Calculated properties

1. Ca3ZnAg2 in P4/mmm: r2SCAN E_f -0.26 eV/atom
2. Ni2Sn3 in P-3m1, on the lattice of Ni2In3: PBEsol average DOS within approximately ±0.2 eV of the Fermi level 0.490 states/eV per atom, intraband plasma frequency ω_p (isotropic average) 5.627 eV, bare in-plane plasma frequency ω_p,ab 5.421 eV, ħω_p,c 6.018 eV, direction-averaged ρλ 10.86 10⁻¹⁶ Ω m², (ρλ)_ab 11.85 10⁻¹⁶ Ω m²